formula, system, method, calculated electronic band gap [eV]
lead selenide (PbSe), sheet, optB88-vdW, 1.41